Calculated properties

Formula & Symmetry & System & Theory & Remark & Result \\
\hline
SrRhAuGa2 & P4/nmm & neutral Sr vacancy, 30-atom cell & r²SCAN & - & mean outward relaxation of the nearest neighbours around the defect -0.022 Å; maximum atomic displacement in the host lattice 0.050 Å \\
trigonal Al3Pt2Y & P-3m1 & neutral interstitial N atom, supercell size: 54 atoms, reference: pure elements & GGA-PBEsol & - & defect formation enthalpy ΔHf -1.30 eV \\
hexagonal Ni13Ti3 & P-6m2 & - & r²SCAN & - & N(E) within ~0.4 eV of EF 0.783 states/eV per atom; near-EF spin polarization -51.66 %; largest local magnetic moment (spin contribution) 0.959 Bohr magnetons \\
tetragonal Al4CuNiRu2(100) & I4mm & 10.0 Å thick layer & HSE12s & - & N(E) within ~0.2 eV of EF 0.391 states/eV per atom \\
orthorhombic Ru6WTi2Ta3 & Imm2 & - & r²SCAN & - & formation energy per atom -0.46 eV per atom \\
Pt2Fe3 & - & (001) film, approx. thickness: 9 Å, orientation: {100} (parent cubic basis), substitution: Ru for outermost Fe & GGA-PBEsol & - & average nearest-neighbor distance 2.661 Å; vertical height h between the lowest and highest atoms 7.687 Å; distance from a substituted site to the nearest host atom in the film 2.708 Å \\
monoclinic Sn2PbCs2Te4(010) & C2/m & 6.6 Å thick layer & GGA-PBEsol & - & E_vac − E_VBM 4.10 eV \\
monoclinic MoWZrS6 & Cm & sheet, layer count 1 & r2SCAN+D3(BJ) & - & formation energy per atom -1.08 eV per atom \\
Sn2AuPtSr & - & (100) film, about 9 Å thick, orientation given in the ordered crystal's axes, with indium in place of the outermost tin & HSE & doubtful & work function Φ 3.79 eV \\
Ag4Cu & - & (0001) film, about 11 Å thick ({111} on the underlying cubic axes), with Pd for the outermost Ag & LDA & - & N(E) within ~0.2 eV of EF 0.492 states/eV per atom \\
CoNiInSb & Pmma & - & SevenNet-0 (machine-learned potential) & - & bulk elastic modulus 117 GPa \\
cubic In7Ni3 & Im-3m & - & GGA-PBEsol & - & N(E) within ~0.4 eV of EF 0.289 states/eV per atom \\
orthorhombic ordered Bi2S1.5Se1.5 & Pmc21 & - & r²SCAN & - & formation energy per atom -0.43 eV per atom \\
imiterite (Ag2HgS2) & P21/c & (100) surface, 11.6 Å film & HSEsol & - & theoretical bandgap 1.65 eV \\
cubic Au2MnMg(110) & Fm-3m & 9.0 Å thick layer & r²SCAN & - & specific surface energy 1.03 J/m^2 \\
cubic CrSc2H6 & Fm-3m & substitutional vanadium impurity at the Cr site, 1 of 4 replaced & AM05 & doubtful: it includes the strain energy of another functional's geometry & substitution energy 1.00 eV \\
Mg4Y3Cu2 & - & (001) film, about 8 Å thick (on the ordered crystal's own axes), with Lu for the outermost Y & GGA-PBEsol & doubtful & N(E) within ~0.2 eV of EF 0.745 states/eV per atom \\
tetragonal PtTa8 & I4/mmm & neutral interstitial H atom, tantalum-rich, 27 atoms/cell & r2SCAN+SOC & doubtful: it includes the strain energy of another functional's geometry & defect formation enthalpy ΔHf -0.32 eV \\
rhombohedral ordered SnS0.2Te0.8(11-20) & R-3m & 4.4 Å thick layer & GGA-PBEsol & - & specific surface energy 0.25 J/m^2 \\
monoclinic KPO2H2 & C2/c & neutral O vacancy, 24-atom simulation cell & HSE & - & theoretical width of the largest electronic gap close to EF 4.867 eV; theoretical energy separation between the highest filled and lowest empty states 4.867 eV \\
tetragonal SnNb2Ti & P42/mmc & - & GGA-PBEsol & - & N(E) within ~0.4 eV of EF 1.232 states/eV per atom \\
Pd8Ag & - & (100) film, about 8 Å thick ({110} on the underlying cubic axes), with Au for the outermost Pd & MVS & - & work function Φ 4.82 eV \\
tetragonal Ga2Cu5Au & I4/mmm & neutral Au antisite on the Cu site (next to 2 Au, 6 Cu and 4 Ga), 32-atom simulation cell & HSE & - & N(E) within ~0.4 eV of EF 0.238 states/eV per atom \\
tetragonal RhIr8(100) & I4/mmm & 8.1 Å thick layer & r²SCAN & - & specific surface energy 3.18 J/m^2 \\
cubic Rh6Mg2C(111) & Fm-3m & 9.0 Å thick layer & GGA-PBEsol & - & specific surface energy 2.08 J/m^2 \\
monoclinic HgCu2SiSeTe3(010) & Cm & 4.3 Å thick layer & HSEsol & doubtful: the cells may differ in a second way, such as a distortion that only some of them made, so their differences needn't come from the stated change & E_vac − E_VBM 5.79 eV \\
monoclinic TaLaBa2O6 & C2/m & - & HSE & - & average volume per atom 16.1 Å³ per atom \\
hexagonal InRhU & P-62m & - & GGA-PBEsol & - & net magnetization 0.62 μ_B/atom \\
trigonal Ca2TeCl2 & P-3m1 & substitutional Se impurity at the Te site, 1 of 6 replaced & HSE & doubtful: it includes the strain energy of another functional's geometry & substitution energy -0.88 eV \\
monoclinic Sn2FeLiO6(001) & C2/c & 5.5 Å thick layer & GGA-PBEsol & not the ground state & net magnetization 0.50 μ_B/atom \\
trigonal GaB2P3 & P3m1 & - & HSE & - & theoretical width of the largest electronic gap close to EF 0.525 eV; theoretical energy separation between the highest filled and lowest empty states 0.525 eV \\
tetragonal AuMn2Zr3 & P4/mmm & neutral Mn antisite on the Zr site (13-fold site), supercell size: 24 atoms, reference: pure elements & HSE & doubtful: it includes the strain energy of another functional's geometry & defect formation enthalpy ΔHf -5.43 eV \\